Simulation summary

| Crystal | Space group | Case | Method | Remark | Smallest-magnitude principal value of the ⁹¹Zr hyperfine tensor [MHz] | Intermediate-magnitude principal value of the ⁹¹Zr hyperfine tensor [MHz] | Largest-magnitude principal value of the ⁹¹Zr hyperfine tensor [MHz] |
|---|---|---|---|---|---|---|---|
| monoclinic ZrO2 | P21/c | interstitial F next to interstitial H, charge +1, spin 1/2, about C1 symmetry, nucleus: Zr with 7 O at 2.07 to 2.24 Å, 2.19 Å from the atom with the most spin | HSE | the isotropic part is numerically unsure by about 3 MHz; the isotropic part lacks core polarization | 9.26 | 10.3 | 11.7 |
| HfZrO4 | Pc | La on Zr's site, polar orthorhombic phase, Hf and Zr in alternate (001) planes, charge +1, spin 1, about C1 symmetry, nucleus: Zr with 7 O at 2.02 to 2.28 Å, 6.76 Å from the atom with the most spin | HSE | a lower, rearranged state exists; the defect's images may have set the spin's place; the isotropic part is numerically unsure by about 3 MHz; the isotropic part lacks core polarization | 7.41 | 8.38 | 8.94 |